Simulation summary

With DFT-HSE06, we obtain for vanadium-site gallium in InVO₄ (indium orthovanadate) (Cmcm, #63) (substitution level 1/6) a lattice constant a of 5.724 Å, a lattice constant b of 8.630 Å, a lattice constant c of 6.640 Å, a mean distance from the doped site to its 4 nearest neighbours of 1.840 Å and a change in volume per atom of 0.345 %. Calculations on RuCo₂Ni (P4/mmm, #123) with DFT-r2SCAN yield a lattice constant a of 3.568 Å and a lattice constant c of 3.681 Å. With DFT-PBEsol, we obtain for Hf substituting for V in VFe4Au (F-43m) (1 in 4) (remark: doubtful) a lattice constant a of 6.658 Å, a mean distance from the doped site to its 16 nearest neighbours of 2.821 Å and a change in volume per atom of 1.709 %. With DFT-r2SCAN, we obtain for scandium-site magnesium (8-fold site) in Sc₄IrPt₂Zn (R3̄m, #166) (substitution level 1/16) a lattice constant a of 4.606 Å, a lattice constant c of 22.77 Å, a mean distance from the doped site to its 8 nearest neighbours of 2.832 Å and a change in volume per atom of -0.683 %. Calculations on aluminum-site germanium in Zn₇Al (Fm3̄m, #225) (substitution level 1/4) with DFT-r2SCAN yield a lattice constant a of 7.779 Å, a mean distance from the doped site to its 12 nearest neighbours of 2.780 Å and a change in volume per atom of 0.647 %. Calculations on Sc5SnTe5 (C2/m) with DFT-r2SCAN yield a lattice constant a of 13.12 Å, a lattice constant b of 5.883 Å, a lattice constant c of 8.275 Å, a density of 5.377 g/cm³, a mean distance to the nearest neighbour of 2.909 Å and a β of the conventional cell of 108.4 °. Calculations on silicon-site germanium in Ba₃SiI₂ (Fddd, #70) (substitution level 1/4) with DFT-r2SCAN yield a lattice constant a of 10.15 Å, a lattice constant b of 14.18 Å, a lattice constant c of 29.77 Å, a mean distance from the doped site to its 6 nearest neighbours of 3.276 Å and a change in volume per atom of 0.041 %. With DFT-r2SCAN, we obtain for Mg₈Rh₂Au (C2/m, #12) a lattice constant a of 14.48 Å, a lattice constant b of 4.435 Å, a lattice constant c of 6.695 Å, a density of 4.996 g/cm³, a mean distance to the nearest neighbour of 2.693 Å and a β of the conventional cell of 112.6 °.